Calculated properties

We ran HSE06 (partly with r²SCAN force constants) + T-matrix and Boltzmann transport on a strontium atom occupying a gallium lattice site (SrGa) in ZnInGaO4 (R3m) (ordered model, q = -1, n_def = 1×10²⁰ cm⁻³, without phonon-carrier scattering) (remark: the same calculation in r2SCAN missed its lab check on dopants that give free carriers; the defect's scattering is probably a little low; the real, disordered material conducts heat much less well) and found that its lattice thermal conductivity perpendicular to the c axis at room temperature is 21.2 W/m-K and its c-axis lattice thermal conductivity κL at room temperature is 14.9 W/m-K.

When an O atom (bonded to 3 In and 1 Zn at 1.97 to 2.35 Å) in amorphous In-Zn oxide (In:Zn = 2:1) (defect-free, quenched sample 6) is calculated with r²SCAN with semicore states (remark: such values missed their lab check; a learned potential made the glass), the ¹⁷O quadrupolar coupling constant C_Q is 5.40 MHz.

When Li-Hf co-doped wurtzite AlN with 2.08% Li and 4.17% Hf on the cation sites (no applied stress, one quasirandom Al45Hf2LiN48 supercell, lowest-energy route found for polarity inversion of 48 f.u., path unconstrained) is calculated with r²SCAN+rVV10 (remark: not checked against measurements), the polarization switching barrier is 80.5 meV per formula unit.

We ran ωB97X-D3(BJ) on gaseous Mg(NH2)(NHtBu) (name: amido(tert-butylamido)magnesium) and found that its zero-point energy is 4.405 eV.

We ran r²SCAN-D4//ωB97X-D3(BJ) on the gas-phase dissociative ionization e⁻ + Ti(OMe)4(AsH3) → Ti(OMe)3(AsH3)⁺ + OCH3 + 2 e⁻ (remark: not checked against measurements) and found that its thermochemical reaction threshold ΔE(0 K) is 9.16 eV.

We ran ωB97X-D3(BJ) on the gas-phase oxidative addition of H2O to Ir(Me-amd)(CO)2 to give IrH(Me-amd)(OH)(CO)2 (Me-amd: N,N'-dimethylacetamidinate) and found that its ΔS_rxn at 298 K and 1 bar is -161.2 J/(mol K) and its zero-point vibrational energy contribution to the heat of reaction is 6.1 kJ/mol.

When the reaction CH3CH2OH* → CH2CH2OH* + H* on Mo(110) precovered with 1.7 C6H6 per nm² (1.75 nm² cell) is calculated with r²SCAN+rVV10//rev-vdW-DF2 (remark: the same calculation in rev-vdW-DF2 missed its lab check on clean surfaces' barriers), the forward activation barrier from the adsorbed reactant is 0.71 eV and the reverse activation energy relative to the separately adsorbed products is 1.30 eV.

We ran a mean-field microkinetic model on RPBE//rev-vdW-DF2 (worse than guessing on published processes) on thermal ALD of NiSi2 on Si-terminated NiSi2(111) from Ni(EtCp)2, then SiHCl3, then H2 (doses: 10 Pa for 2 s then 100 Pa for 10 s then 100 Pa for 10 s, with 5 s purges) (remark: this model missed its lab check; growth from the precursor alone may be false; the model has no sink for the precursor's carbon, so any that stays limits growth; saturation is unsure, as dense layers rebuild the surface; no growth of NiSi2; that may be false, as this functional puts deposition too far uphill) and found that its net growth per cycle (GPC) of Ni at 100 °C is 0.00 atoms/nm², its net growth per cycle (GPC) of Si at 100 °C is 0.00 atoms/nm², its net growth per cycle (GPC) of Ni at 200 °C is 0.00 atoms/nm², its net growth per cycle (GPC) of Si at 200 °C is 0.00 atoms/nm², its net growth per cycle (GPC) of Ni at 300 °C is 0.00 atoms/nm² and its net growth per cycle (GPC) of Si at 300 °C is 0.00 atoms/nm².

We ran LC-ωPBE-D3(BJ)/SMD//B3LYP-D4 on F⁻(aq) cleavage of Si-O in Si(C6H5)(OH)2-OSiH3, a model cluster for a low-k film or a monolayer of silane (microsolvated by 3 extra waters, 1 mol/L etchant, associative route) (remark: this method missed its lab check) and found that its effective activation Gibbs energy at 25 °C (maximum rise above the lowest preceding minimum, reactants included) is 66.6 kJ/mol and its common logarithm of the transition-state theory (TST) rate per bond per second in 1 molar etchant at 25 °C is 1.1.

When F on O's site next to Nb on Zr's site in monoclinic ZrO2 (P21/c) (charge 0, spin 1, on the O site with 3 Zr at a mean 2.09 Å, about C1 symmetry, nucleus: O with 3 Zr at 2.14 to 2.27 Å and 1 Nb at 2.28 Å, 2.28 Å from the atom with the most spin) is calculated with HSE06, the ¹⁷O Fermi contact term is 0.63 MHz, the ¹⁷O dipolar hyperfine coupling T (A∥ = a_iso + 2T) is 1.32 MHz, the ¹⁷O nuclear quadrupole coupling e²Qq/h is -0.45 MHz, the asymmetry parameter η is 0.74, the net unpaired spin inside the atomic Voronoi polyhedron is 0.043 electrons and the l = 1 component of the spin population in the atom's PAW sphere is 0.006 electrons.

When the dissociation Si2H6* → SiH3SiH2* + H* on the mixed Ru/Si-terminated RuSi(110) surface (CsCl structure) precovered with 2.1 tmm per nm² (0.97 nm² cell, tmm: trimethylenemethane) is calculated with harmonic transition-state theory on r²SCAN+rVV10//rev-vdW-DF2 (remark: the same calculation in rev-vdW-DF2 missed its lab check on clean surfaces' barriers), the log10 of the reactive sticking coefficient at 300 °C, neglecting site blocking by the layer is 0.0.

When a defect pair of a beryllium atom occupying a silicon lattice site and a boron atom occupying a carbon lattice site (BeSi–BC) in 4H-SiC (minimum-energy configuration at every charge state) is calculated with DD-r²SCAN (remark: not checked against measurements), the double acceptor level (2-/-) above Ev is 2.17 eV, the d(ET − EV)/dp, -1/-2 level is 0 meV/GPa and the d(EC − ET)/dp, -1/-2 level is 3 meV/GPa.

When a niobium atom occupying an aluminum lattice site (NbAl) in sapphire (Al2O3) (charge 0, spin 1, about C3 symmetry, nucleus: Nb with 6 O at 2.04 to 2.13 Å, part of the defect and with the most spin) is calculated with HSE06 (remark: transition-metal guests' couplings missed their lab check; much of the isotropic part may be the PAW potential's error; the PAW potential put a test molecule's isotropic part far off; the orbital term is left out, and may be large), the ⁹³Nb isotropic hyperfine coupling constant is -258 MHz.

When a freestanding (011)-oriented nonpolar Pbcn HfO2 thin film with a thickness of 8 cation layers (top and bottom surfaces each with 2 H2O added per 38 Å², Miller indices of the 4.9 × 5.7 × 5.2 Å cell) is calculated with r²SCAN+rVV10 (remark: not checked against measurements), the energy with respect to the bulk monoclinic (P21/c) phase and isolated H2O at 0 K is 264.5 meV per cation and the E_rel of the parent crystal (reference: bulk monoclinic P21/c) is 120.4 meV per cation.

We ran r2SCAN on As substituting for Hf at the I2 intrinsic stacking fault on (0001) in Hf (P63/mmc) (remark: this method missed its lab check) and found that its change in fault energy per 1% of sites, estimated for a dilute random solid solution is -28.7 mJ/m².

We ran DD-PBE0 on HSE06 geometries on Sc on La's site in hexagonal La2O3 (P-3m1) (charge -1, spin 1/2, about Cs symmetry, nucleus: La with 7 O at 2.36 to 2.87 Å, 3.8 Å from the atom with the most spin, mean of 2 alike) (remark: hardly checked against measurements for such a metal; the cell is far too small for this state; the orbital term is left out, and may be large; the isotropic part lacks core polarization) and found that its isotropic part of the ¹³⁹La hyperfine tensor is -8.34 MHz and its anisotropic HF constant b of ¹³⁹La (defined by A∥ = a + 2b) is 3.53 MHz.

When a defect pair of the hydrogen interstitial and substitutional magnesium (H_i–Mg_C) in diamond (C) (spin-polarized, total moment 1 μB at charge state 0 and 0 μB at charge state -1) is calculated with HISS, the ΔQ (0/-1) is 0.52 amu^½ Å and the largest atomic displacement between the 0 and -1 charge states is 0.14 Å.

We ran ωB97M-V/SMD//B3LYP-D4 on the TS2 structure on the Ga–N cleavage pathway of GaF2(H2O)-NHGa(OH)2(H2O) (a molecular model of GaN) reacting with HF in water (3 further explicit waters, etchant at 1 mol/L, a path on which the metal first binds the new group; at this point: Ga-N breaks and H transfer) and found that its Wiberg index of the scissile Ga–N bond to the leaving group is 0.13, its IAO atomic charge at the Ga centre is 1.42 e and its IAO charge on the leaving N is -0.99 e.

We ran r²SCAN+rVV10//rev-vdW-DF2 on the reaction Ir(MeCp)(cod)* → Ir(cyclo[CCH2CH2CHCHCH2CH2CH])(MeCp)* + H* on Ir(111) precovered with 5.0 O per nm² (1.61 nm² cell, cod: 1,5-cyclooctadiene) (remark: the same calculation in rev-vdW-DF2 missed its lab check on clean surfaces' barriers) and found that its forward activation barrier from the adsorbed reactant is 0.81 eV.

We ran r²SCAN+rVV10 with HSE06 band edges on a vanadium atom occupying a magnesium lattice site in ordered Mg0.75Cd0.25Te (P-43m) (ordered alloy) (remark: this method missed its lab check) and found that its most positive stable charge state is 1 e and its lowest stable charge state is 0.00 e.

We ran PBEsol on cation-deficient wurtzite ZnO with 2.08% of cation sites vacant to compensate Ga on 4.17% of cation sites (unstressed, one Zn45Ga2O48 SQS, uniform polarity inversion across the flat-layer hexagonal state) (remark: the same calculation in r2SCAN+rVV10 missed its lab check; real films switch at far lower fields) and found that its intrinsic coercive field for forward switching, from the steepest slope of the energy path is 18.0 MV/cm and its backward intrinsic coercive field (maximum-slope estimate from the switching path) is 16.9 MV/cm.

When the band of the N-H stretch of NH bonded to three Ta (12 modes per cell) on θ-TaN(0001), with a full layer of NH in the places of the next N (0.9 nm² surface cell) is calculated with r²SCAN+rVV10 (remark: not checked against measurements; an idealized termination), the infrared band strength per cell for out-of-plane polarisation is 0.9 km/mol.

We ran r2SCAN on Tl-doped InGaZnO4 (R3m, 11.1% of Zn sites substituted, 1.4×10²¹ cm⁻³) (crystalline, Ga and Zn in distinct layers, ordered neutral dopants, lattice constants fixed at pristine r2SCAN values, SOC neglected) (remark: the same calculation in HSE06 missed its lab check) and found that its calculated Δ(EC − EV) on doping for the host-like band edges is -0.195 eV.

When a Ga atom (bonded to 4 O; 3.59 Å from the defect) at an O vacancy holding two H (charge +2; as one H on metal and a hydroxyl; the missing O was bonded to 1 In, 1 Ga and 1 Zn; nearest metals Ga at 2.1 Å, Zn at 2.2 Å, In at 2.7 Å, Ga at 2.8 Å and Zn at 3.1 Å) in amorphous oxide with a metal composition of In:Ga:Zn = 1:4:1 is calculated with HSE06 on r²SCAN geometries (remark: such values missed their lab check; a learned potential made the glass), the gallium-71 quadrupolar coupling C_Q is 15.9 MHz.

We ran G0W0@ωB97X-D3(BJ)//ωB97X-D3(BJ) on gaseous NbH2 (name: niobium dihydride) (remark: not checked against measurements) and found that its negative of the energy of occupied level 1 relative to vacuum, counted from the highest, degenerate levels grouped is 7.8 eV, its negative of the energy of occupied level 2 relative to vacuum, counted from the highest, degenerate levels grouped is 8.0 eV, its negative of the energy of occupied level 3 relative to vacuum, counted from the highest, degenerate levels grouped is 10.0 eV, its negative of the energy of occupied level 4 relative to vacuum, counted from the highest, degenerate levels grouped is 10.3 eV, its negative of the energy of occupied level 5 relative to vacuum, counted from the highest, degenerate levels grouped is 10.8 eV and its negative of the energy of occupied level 6 relative to vacuum, counted from the highest, degenerate levels grouped is 11.1 eV.

When Hf0.25Zr0.75O2:Si (Pca2₁, Si on 6.25% of cation sites) (cell relaxed to zero stress, single Zr23Hf7Si2O64 SQS, all units switched together through Pbcm, oxygen penetrating the cation planes) is calculated with r²SCAN+rVV10 (remark: this method missed its lab check; a more distorted form of the stress-free polar phase is lower; real films switch at far lower fields), the intrinsic coercive field for forward switching, from the steepest slope of the energy path is 18.7 MV/cm and the backward intrinsic coercive field (maximum-slope estimate from the switching path) is 18.2 MV/cm.

We ran LAK on r²SCAN geometries on an O atom (bonded to 1 Ga and 2 Zn at 1.81 to 1.93 Å) in amorphous ternary oxide containing gallium and zinc in a mole ratio of 1 to 1 (defect-free quenched configuration #4) (remark: such values missed their lab check; a learned potential made the glass) and found that its ¹⁷O quadrupolar coupling constant C_Q is 4.71 MHz.

We ran r2SCAN on a regular hafnium–oxygen bond near the interface of HfO2 on silicon(001) (1.7 Å into the amorphous HfO2 from interface 1, the upper (001) face of Si against HfO2, total charge 0, reaction: among the atoms of Hf-O + HF, a step that breaks Si-O, O-Hf, O-H and Hf-F and forms Si-F, O-H and O-Hf) (remark: one path at one site in one model; a more direct path may be much lower; an end point may not be fully relaxed; only H's modes are counted; not checked against measurements) and found that its ΔE_ZPE‡ (forward, H) is -0.018 eV, its zero-point correction to the forward migration or reaction barrier for ²H is -0.013 eV, its ZPVE correction to the reverse reaction barrier with H is -0.028 eV, its zero-point energy correction to the reverse barrier for deuterium is -0.020 eV, its zero-point energy of the products minus that of the reactants, with hydrogen is 0.010 eV and its zero-point energy correction to the reaction energy, with deuterium is 0.007 eV.

When the etch step (*N)2(*NH)SiF + HF(g) → (*N)(*NH)SiF2 + *NH (HF breaking the Si-N back bond (to *N)) on amorphous Si3N4 surface bearing 4.3 fluorine atoms and 4.3 NH groups per square nanometer (attack on the 1.80 Å bond of the Si with pre-reaction bonds to F (1.59 Å) and N (1.69, 1.80, 1.84 Å), in a cell of 1.16 nm²) is calculated with rev-vdW-DF2//r²SCAN+rVV10 (remark: not checked against measurements; one patch of a glass that a learned potential made; one site of one small amorphous model; the surface is metastable, as it has a lower form), the initial-state adsorption energy Ead (negative for binding) is -0.47 eV and the reaction energy from separated reactants to product at the most favorable site found is -1.93 eV.

When interstitial Ti in Zn2SnO4 (P4122) is calculated with HSE06 (remark: a lower state may be missing; the guest may have taken a host atom's site; this method missed its lab check on levels), the full width at half maximum of the emission band at room temperature for hole capture at charge +3 is 0.67 eV.

When a C atom (in C4H10Al; bonded to 2 H, C and Al; one of 2 alike) of reacted AlEt3 (split into C4H10Al (on Ge) and C2H5 (on Ge)) on bare Ge(100) in the p(2×2) buckled-dimer reconstruction (0.78 nm⁻² coverage) is calculated with r²SCAN+rVV10 (remark: other products may be lower), the C-H bond distance is 1.10 Å, the length of the C–C bond is 1.53 Å, the C-Al bond distance is 1.96 Å and the vertical position with respect to the top non-H surface atom prior to adsorption is 1.7 Å.

When the elementary step HCOOH* ⟶ COOH* + H* on a Ru(10-15) surface precovered with 2,3-dimethylbutadiene at 1.2 nm⁻² (1.69 nm² cell, dmbd: 2,3-dimethylbutadiene) is calculated with harmonic transition-state theory on r²SCAN+rVV10//rev-vdW-DF2 (remark: the same calculation in rev-vdW-DF2 missed its lab check on clean surfaces' barriers), the common logarithm of the rate constant of the back reaction in s⁻¹ per site, at 300 °C and unit coverages is 1.3.